Crystal, Space group, Case, Functional, Remark, Result, measured
SrTaNb2O6, Amm2, -, r²SCAN, -, electronic density of states near the Fermi level (within about 0.2 eV) 0.253 states/eV per atom, -
L12 TaCo3, -, under 1.5 GPa pressure, r²SCAN, -, electronic density of states near the Fermi level (within about 0.2 eV) 0.683 states/eV per atom; average vF 3.016 10⁵ m/s, -
CoIr2NiSi4, Pm, -, GGA-PBEsol, -, electronic density of states near the Fermi level (within about 0.2 eV) 0.303 states/eV per atom, -
YIn3N4, Pm-3m, -, GGA-PBEsol, doubtful, electronic density of states near the Fermi level (within about 0.2 eV) 0.035 states/eV per atom, -
Pd4ZnPb, P-6m2, -, r²SCAN, -, electronic density of states near the Fermi level (within about 0.2 eV) 0.374 states/eV per atom, -
CaCu5-type YCo5, -, -1.5% biaxial (0001) strain at constant perpendicular cell length, GGA-PBEsol, -, electronic density of states near the Fermi level (within about 0.2 eV) 1.549 states/eV per atom; spin polarization near EF -73.01 %; maximum site-projected spin moment 1.425 μ_B; elastic strain energy 6.973 meV atom⁻¹; mean in-plane stress σ∥ (positive = tensile) -5.949 GPa, "unstrained YCo5 (CaCu5 type, P6/mmm): ordered moment 1.77 μB (for Co, 2c site, neutron diffraction)"
TaWCN, Pmm2, -, optB88-vdW, -, electronic density of states near the Fermi level (within about 0.2 eV) 0.079 states/eV per atom, -
Mo2Ni, Fm-3m, under 3 GPa pressure, GGA-PBE, -, electronic density of states near the Fermi level (within about 0.2 eV) 1.230 states/eV per atom; average vF 3.632 10⁵ m/s, -
Ti2InN MAX phase, -, uniaxial strain ∥ [11-20]: -1.5%, GGA-PBEsol, -, electronic density of states near the Fermi level (within about 0.2 eV) 0.523 states/eV per atom; elastic strain energy 2.213 meV atom⁻¹; axial stress under uniaxial loading (tensile positive) -3.466 GPa, -
Pd6Ge2Si, P-6, shear strain of +1.5% between the [0001] and [11-20] directions, GGA-PBEsol, -, electronic density of states near the Fermi level (within about 0.2 eV) 0.222 states/eV per atom, -
ZnTlGe, P63mc, -, PW91, -, electronic density of states near the Fermi level (within about 0.2 eV) 0.434 states/eV per atom, -
LaY, R3m, -0.5% biaxial strain in the (0001) plane, AM05, -, electronic density of states near the Fermi level (within about 0.2 eV) 1.548 states/eV per atom, -
Pd2NiSn, Pmmn, on the lattice of Ag2NiSn, GGA-PBE, doubtful, electronic density of states near the Fermi level (within about 0.2 eV) 0.666 states/eV per atom, -
AuAg3In2, P-6m2, +2.4% biaxial strain parallel to (0001), LDA, -, electronic density of states near the Fermi level (within about 0.2 eV) 0.226 states/eV per atom, -
Pt3Pd5, Cmm2, -1% biaxial strain parallel to (001), GGA-PBE, -, electronic density of states near the Fermi level (within about 0.2 eV) 1.890 states/eV per atom, -
ScTi3C4, Cmmm, -, GGA-PBE, -, electronic density of states near the Fermi level (within about 0.2 eV) 0.271 states/eV per atom, -
HgMnSSe, R3m, -, AM05, doubtful: it relaxed to a cell whose proportions differ from the given one's by over 8%, electronic density of states near the Fermi level (within about 0.2 eV) 0.517 states/eV per atom; average vF 2.438 10⁵ m/s; spin polarization near EF -4.62 %; maximum site-projected spin moment 2.596 μ_B, -
Pt3PdGe2Si2, Pm, "+1.6% [001] uniaxial strain, lateral dimensions fixed", LDA, -, electronic density of states near the Fermi level (within about 0.2 eV) 0.271 states/eV per atom, -
Ni4MnCu3, I4/mmm, -, GGA-PBEsol, -, electronic density of states near the Fermi level (within about 0.2 eV) 0.956 states/eV per atom; spin polarization near EF -23.21 %; maximum site-projected spin moment 3.266 μ_B, -
PbSb, P-6m2, constrained to the PbBi lattice, GGA-PBEsol, -, electronic density of states near the Fermi level (within about 0.2 eV) 0.591 states/eV per atom; average vF 10.64 10⁵ m/s, -
NbZrTi2Si4, Pmmm, "+2.4% uniaxial strain along [001], other dimensions held", GGA-PBE, -, electronic density of states near the Fermi level (within about 0.2 eV) 0.535 states/eV per atom, -
AgCuCoSn, F-43m, under 10 GPa pressure, LDA (VWN), -, electronic density of states near the Fermi level (within about 0.2 eV) 0.674 states/eV per atom; average vF 4.884 10⁵ m/s, -
B1 ZrC, -, uniaxial strain ∥ [001]: +3%, r²SCAN, -, electronic density of states near the Fermi level (within about 0.2 eV) 0.135 states/eV per atom, -
CoPt2RuSi4, Pm, -, GGA-PBEsol, -, electronic density of states near the Fermi level (within about 0.2 eV) 0.287 states/eV per atom; spin polarization near EF 5.45 %; maximum site-projected spin moment 0.098 μ_B, -
Sr2NbSnO6, P4/m, -, GGA-PBEsol, -, electronic density of states near the Fermi level (within about 0.2 eV) 0.337 states/eV per atom, -
NiSbTe4, P2/m, +1.6% biaxial strain parallel to (010), LDA (VWN), -, electronic density of states near the Fermi level (within about 0.2 eV) 0.594 states/eV per atom, -
purple plague (AuAl2), Fm-3m, on the lattice of AuGa2, GGA-PBEsol, -, electronic density of states near the Fermi level (within about 0.2 eV) 0.308 states/eV per atom; average vF 10.96 10⁵ m/s; G_VRH 40.03 GPa; Young's modulus (Voigt–Reuss–Hill average) 105.2 GPa; c11 131.2 GPa; c12 75.23 GPa, -
double perovskite Ba2CaOsO6, -, -, GGA-PBE, -, electronic density of states near the Fermi level (within about 0.2 eV) 0.479 states/eV per atom; spin polarization near EF 84.68 %; maximum site-projected spin moment 1.277 μ_B, -
Cu2AuIn, F-43m, under 8 GPa pressure, PBEsol+D3(BJ), -, electronic density of states near the Fermi level (within about 0.2 eV) 0.248 states/eV per atom; average vF 13.22 10⁵ m/s, -
ZrCrN2, P4/mmm, -, revPBE, -, electronic density of states near the Fermi level (within about 0.2 eV) 0.344 states/eV per atom; average vF 5.883 10⁵ m/s; spin polarization near EF 17.71 %; maximum site-projected spin moment 2.639 μ_B, -
Sr2RhO2S2, Imm2, +1% biaxial strain parallel to (001), GGA-PBE, -, electronic density of states near the Fermi level (within about 0.2 eV) 0.494 states/eV per atom; spin polarization near EF -53.77 %; maximum site-projected spin moment 0.450 μ_B; elastic strain energy 1.821 meV atom⁻¹; mean in-plane stress σ∥ (positive = tensile) 1.540 GPa, -
TaHf2NbGe4, Pmmm, on the lattice of TaHf2NbSi4, PW91, -, electronic density of states near the Fermi level (within about 0.2 eV) 0.411 states/eV per atom, -